Computed values

Compound, Space group, Case, Method, Remark, Result
Ca2In2O5, Ima2, +0.5% equibiaxial strain in (001), MACE-MPA-0 (machine-learned potential), -, energy difference ΔE with respect to the unstrained lattice 0.462 meV/atom; mean biaxial stress (tension positive) 0.997 GPa
Li2TaNbO6, R3, shear strain of +1.2% between the [0001] and [1-100] directions, PBE, -, computed lowest direct bandgap 4.109 eV
antiperovskite Sr3NSb, Pm-3m, -, PBE, -, lowest Γ-point phonon frequency excluding acoustic modes (imaginary reported as negative) 73.90 cm⁻¹
DyNi9In2, P4/mbm, -, PBE, -, V/N 13.6 Å³/atom
Ag3Ni, Pm-3m, -, WC, doubtful, density of states within about 0.2 eV of the Fermi energy 0.495 states/eV per atom
Sb2S3, -, sheet, PW91, -, EA 4.36 eV
In5NP3As, Imm2, -, PBEsol, -, Debye temperature from elastic constants 282.3 K
Pt2Al3, P-3m1, -, LDA, -, V/N 15.7 Å³/atom
Co3NiCu3Zn, P-6m2, under an applied pressure of 2 GPa, PW91, -, net magnetization 0.61 μB/atom
1T-hafnium(IV) selenide, -, -, LDA, -, V/N 23.0 Å³/atom
CoNiSi, F-43m, -, r²SCAN, doubtful, V/N 12.7 Å³/atom
chromium disulfide, I-42d, -, LDA, -, density of states within about 0.2 eV of the Fermi energy 0.550 states/eV per atom; spin polarization near EF 54.00 %; maximum spin magnetic moment on a single atom 1.723 μB
EuZn2PAs, P3m1, -, PBE, -, ΔEf -0.71 eV atom⁻¹
MgCrO4, Cmcm, +2% uniaxial strain along [001], optB88-vdW, doubtful, hole effective mass mh* harmonically averaged over directions 2.054 m_0
SnGe5N8, R-3m, -1.6% equibiaxial strain in (11-20), MACE-MPA-0 (machine-learned potential), -, energy difference ΔE with respect to the unstrained lattice 7.452 meV/atom; mean biaxial stress (tension positive) -7.048 GPa
NaBaHfBiO6, F-43m, "-2.25% [110] uniaxial strain, lateral dimensions fixed", PBE, doubtful, effective mass of electrons 0.36 m_0
Bi2SeTe2, -, 2D sheet, PBE, -, EA 4.60 eV
Pb2TeS, R-3m, -, r²SCAN, -, V/N 30.5 Å³/atom
HgZn3Te4, Amm2, -1% strain applied along the [010] axis, LDA, -, effective mass of electrons 0.06 m_0
Cs2Sn2Br3I3, Pmmm, -0.75% equibiaxial strain in (001), PBE, -, mean biaxial stress (tension positive) -0.353 GPa
ZnBi2SnO6, R3, -, PBEsol, -, effective mass of electrons 1.07 m_0
SiGe, Pm, -, PBEsol, -, mean distance between the silicon site and the 4 closest atoms 2.390 Å
SnSTe, R3m, -, SCAN, -, density of states within about 0.2 eV of the Fermi energy 0.619 states/eV per atom; average electron speed at the Fermi level 5.880 10⁵ m/s
NbBGe2, R3m, -, PET-OMat-S (machine-learned potential), -, lowest Γ-point phonon frequency excluding acoustic modes (imaginary reported as negative) 61.73 cm⁻¹